Si (Fd-3m), ordered alloy with germanium at a site fraction x = 1/8 on the silicon sublattice, neutral Si7Ge supercell, space group P-43m, uniaxial tension along [111], all other stress components relaxed
functional: r²SCAN
transverse strain ε⊥ orthogonal to [1-10] and the load under an applied tensile strain of 1%: -0.2 %
transverse strain ε⊥ orthogonal to [1-10] and the load under an applied tensile strain of 2.5%: -0.4 %
transverse strain ε⊥ orthogonal to [1-10] and the load under an applied tensile strain of 5%: -0.7 %
transverse strain ε⊥ orthogonal to [1-10] and the load under an applied tensile strain of 7.5%: -1.0 %
transverse strain ε⊥ orthogonal to [1-10] and the load under an applied tensile strain of 10%: -1.2 %
transverse strain ε⊥ orthogonal to [1-10] and the load under an applied tensile strain of 12.5%: -1.3 %

Al (Fm-3m), under a constant hydrostatic pressure of 4 GPa, in tension along [111], other stresses relaxed, stress and strain counted from the hydrostatic state
functional: r²SCAN
transverse strain along [1-10] at 1% tensile strain: -0.3 %
transverse strain along [1-10] at 2.5% tensile strain: -0.6 %
transverse strain along [1-10] at 5% tensile strain: -1.2 %
transverse strain along [1-10] at 7.5% tensile strain: -1.6 %
transverse strain along [1-10] at 10% tensile strain: -2.0 %
transverse strain along [1-10] at 12.5% tensile strain: -2.3 %

GaAs (F-43m), ordered alloy with carbon at a site fraction x = 1/8 on the gallium sublattice, neutral Ga7CAs8 supercell, space group F-43m, uniaxial tension along [111], all other stress components relaxed
functional: r²SCAN
remark: the structure may change to another form before the highest stress; run without spin, though a magnetic state lies lower at the highest stress
transverse strain along [1-10] at 22.5% tensile strain: -1.8 %

Mo (Im-3m), constant hydrostatic P = 4 GPa, tension ∥ [111], other σij relaxed, σ and ε referenced to the state under P alone
functional: r²SCAN
transverse strain along [1-10] at 1% tensile strain: -0.3 %
transverse strain along [1-10] at 2.5% tensile strain: -0.8 %
transverse strain along [1-10] at 5% tensile strain: -1.6 %
transverse strain along [1-10] at 7.5% tensile strain: -2.3 %
transverse strain along [1-10] at 10% tensile strain: -3.0 %
transverse strain along [1-10] at 12.5% tensile strain: -3.7 %

AlN (P63mc), ordered alloy with Y on 1 of 2 Al sites, wurtzite structure, neutral AlYN2 cell of symmetry P3m1, Y fills whole (0001) planes, in tension along [0001], other stresses relaxed
functional: r²SCAN
transverse strain ε⊥ orthogonal to [2-1-10] and the load under an applied tensile strain of 1%: -0.4 %
transverse strain ε⊥ orthogonal to [2-1-10] and the load under an applied tensile strain of 2.5%: -0.9 %
transverse strain ε⊥ orthogonal to [2-1-10] and the load under an applied tensile strain of 5%: -1.7 %
transverse strain ε⊥ orthogonal to [2-1-10] and the load under an applied tensile strain of 7.5%: -2.3 %
transverse strain ε⊥ orthogonal to [2-1-10] and the load under an applied tensile strain of 10%: -2.9 %
transverse strain ε⊥ orthogonal to [2-1-10] and the load under an applied tensile strain of 12.5%: -3.3 %

CoSi2 (Fm-3m), fluorite lattice, pulled along [111], free to deform laterally and in shear
functional: r²SCAN
remark: the structure may change to another form before the highest stress; past the first instability in r2SCAN
transverse strain ε⊥ orthogonal to [1-10] and the load under an applied tensile strain of 25%: -5.4 %
transverse strain ε⊥ orthogonal to [1-10] and the load under an applied tensile strain of 27.5%: -5.8 %
transverse strain ε⊥ orthogonal to [1-10] and the load under an applied tensile strain of 30%: -6.2 %
transverse strain ε⊥ orthogonal to [1-10] and the load under an applied tensile strain of 32.5%: -6.6 %
transverse strain ε⊥ orthogonal to [1-10] and the load under an applied tensile strain of 35%: -7.1 %
transverse strain ε⊥ orthogonal to [1-10] and the load under an applied tensile strain of 37.5%: -7.9 %

TiN (Fm-3m), constant hydrostatic P = 4 GPa, tension ∥ [111], other σij relaxed, σ and ε referenced to the state under P alone
functional: r²SCAN
remark: past the first instability in r2SCAN
transverse strain along [1-10] at 47.5% tensile strain: -5.3 %

TaN (P-6m2), structure type WC, tensile axis ∥ [2-1-10], other σij = 0
functional: r²SCAN
transverse strain along [0001] at 1% tensile strain: -0.1 %
transverse strain along [0001] at 2.5% tensile strain: -0.3 %
transverse strain along [0001] at 5% tensile strain: -0.6 %
transverse strain along [0001] at 7.5% tensile strain: -0.8 %
transverse strain along [0001] at 10% tensile strain: -1.1 %
transverse strain along [0001] at 12.5% tensile strain: -1.3 %

InP (F-43m), ordered alloy with Ga on 1 of 4 In sites, neutral In3GaP4 cell of symmetry P-43m, in tension along [111], other stresses relaxed
functional: r²SCAN
transverse strain ε⊥ orthogonal to [1-10] and the load under an applied tensile strain of 13.2%: -1.8 %
transverse strain ε⊥ orthogonal to [1-10] and the load under an applied tensile strain of 14.1%: -1.8 %
transverse strain ε⊥ orthogonal to [1-10] and the load under an applied tensile strain of 14.6%: -1.9 %
transverse strain ε⊥ orthogonal to [1-10] and the load under an applied tensile strain of 14.8%: -1.9 %
transverse strain ε⊥ orthogonal to [1-10] and the load under an applied tensile strain of 15%: -1.9 %

W (Im-3m), in compression along [100], other stresses relaxed
functional: r²SCAN
transverse strain along [010] at 0.8% compressive strain: 0.2 %
transverse strain along [010] at 2% compressive strain: 0.5 %
transverse strain along [010] at 4% compressive strain: 1.1 %
transverse strain along [010] at 6% compressive strain: 1.8 %
transverse strain along [010] at 8% compressive strain: 2.5 %
transverse strain along [010] at 10% compressive strain: 3.4 %

Cu (Fm-3m), in tension along [110], other stresses relaxed
functional: r²SCAN
transverse strain along [001] at 1% tensile strain: -0.8 %
transverse strain along [001] at 2.5% tensile strain: -2.1 %
transverse strain along [001] at 5% tensile strain: -4.4 %
transverse strain along [001] at 6.2% tensile strain: -5.6 %
transverse strain along [001] at 7.5% tensile strain: -7.0 %
transverse strain along [001] at 8.8% tensile strain: -8.4 %

BN (F-43m), [100] tensile deformation with full transverse and shear relaxation
functional: r²SCAN
remark: past the first instability in r2SCAN
transverse strain ε⊥ orthogonal to [010] and the load under an applied tensile strain of 27.5%: -0.7 %
transverse strain ε⊥ orthogonal to [010] and the load under an applied tensile strain of 30%: -0.5 %
transverse strain ε⊥ orthogonal to [010] and the load under an applied tensile strain of 32.5%: -0.2 %
transverse strain ε⊥ orthogonal to [010] and the load under an applied tensile strain of 35%: 0.1 %
transverse strain ε⊥ orthogonal to [010] and the load under an applied tensile strain of 37.5%: 0.5 %
transverse strain ε⊥ orthogonal to [010] and the load under an applied tensile strain of 40%: 0.9 %

Ge (Fd-3m), compression ∥ [110], all other σij = 0
functional: r²SCAN
transverse strain along [001] at 12% compressive strain: 4.1 %
transverse strain along [001] at 14% compressive strain: 4.4 %
transverse strain along [001] at 15% compressive strain: 4.6 %
transverse strain along [001] at 15.5% compressive strain: 4.7 %
transverse strain along [001] at 16% compressive strain: 4.1 %

Ta (Im-3m), constant hydrostatic P = −2 GPa, tension ∥ [111], other σij relaxed, σ and ε referenced to the state under P alone
functional: r²SCAN
remark: the structure may change to another form before the highest stress; past the first instability in r2SCAN
transverse strain ε⊥ orthogonal to [1-10] and the load under an applied tensile strain of 35%: -8.2 %
transverse strain ε⊥ orthogonal to [1-10] and the load under an applied tensile strain of 37.5%: -8.6 %
transverse strain ε⊥ orthogonal to [1-10] and the load under an applied tensile strain of 40%: -9.1 %
transverse strain ε⊥ orthogonal to [1-10] and the load under an applied tensile strain of 42.5%: -9.7 %

RuAl (Pm-3m), under a constant hydrostatic tension of 2 GPa, in tension along [111], other stresses relaxed, stress and strain counted from the hydrostatic state
functional: r²SCAN
remark: run without spin, though a magnetic state lies lower at the highest stress; past the first instability in r2SCAN
transverse strain along [1-10] at 15% tensile strain: -3.6 %
transverse strain along [1-10] at 17.5% tensile strain: -4.2 %
transverse strain along [1-10] at 20% tensile strain: -4.8 %
transverse strain along [1-10] at 22.5% tensile strain: -5.4 %

SiO2 (P3_121), trigonal α-quartz lattice, stretched along [2-1-10], other strains unconstrained
functional: r²SCAN
transverse strain along [01-10] at 1% tensile strain: -0.2 %
transverse strain along [01-10] at 2.5% tensile strain: -0.3 %
transverse strain along [01-10] at 5% tensile strain: -0.5 %
transverse strain along [01-10] at 7.5% tensile strain: -0.4 %
transverse strain along [01-10] at 10% tensile strain: -0.5 %
transverse strain along [01-10] at 12.5% tensile strain: -0.5 %

TiSi2 (Fddd), C54 structure, axes b < a < c, in compression along [001], other stresses relaxed
functional: r²SCAN
transverse strain along [100] at 12% compressive strain: 1.5 %
transverse strain along [100] at 14% compressive strain: 1.9 %

GaN (P6_3mc), ordered alloy with silicon at a site fraction x = 1/8 on the nitrogen sublattice, hexagonal wurtzite, P3m1-symmetric Ga8N7Si cell with no net charge, stretched along [0001], free of lateral and shear stress
functional: r²SCAN
transverse strain along [2-1-10] at 10% tensile strain: -1.4 %
transverse strain along [2-1-10] at 10.3% tensile strain: -1.5 %
transverse strain along [2-1-10] at 12.5% tensile strain: -1.2 %

C (P6_3/mmc), graphitic lattice, stretched along [10-10], otherwise stress-free
functional: r²SCAN+rVV10
transverse strain ε⊥ orthogonal to [-12-10] and the load under an applied tensile strain of 15%: 1.0 %
transverse strain ε⊥ orthogonal to [-12-10] and the load under an applied tensile strain of 17.5%: 1.2 %
transverse strain ε⊥ orthogonal to [-12-10] and the load under an applied tensile strain of 20%: 0.8 %
transverse strain ε⊥ orthogonal to [-12-10] and the load under an applied tensile strain of 22.5%: 0.7 %
transverse strain ε⊥ orthogonal to [-12-10] and the load under an applied tensile strain of 25%: 0.3 %

Fe (Im-3m), [100] tensile deformation with full transverse and shear relaxation
functional: GGA-PBEsol
transverse strain along [010] at 1% tensile strain: -0.4 %
transverse strain along [010] at 2.5% tensile strain: -0.9 %
transverse strain along [010] at 5% tensile strain: -1.7 %
transverse strain along [010] at 7.5% tensile strain: -2.5 %
transverse strain along [010] at 10% tensile strain: -3.3 %
transverse strain along [010] at 12.5% tensile strain: -4.1 %

NbN (Fm-3m), in tension along [111], other stresses relaxed
functional: r²SCAN
remark: in r2SCAN the structure is unstable, or nearly so, even before it's strained
transverse strain along [1-10] at 60% tensile strain: -9.4 %

NiAl (Pm-3m), constant hydrostatic P = 8 GPa, tension ∥ [100], other σij relaxed, σ and ε referenced to the state under P alone
functional: r²SCAN
remark: past the first instability in r2SCAN
transverse strain along [010] at 70% tensile strain: -12.7 %

NiSi (Pnma), MnP-type cell with c > a > b, compressive load parallel to [010], lateral and shear stresses relaxed
functional: r²SCAN
transverse strain along [100] at 6% compressive strain: 3.2 %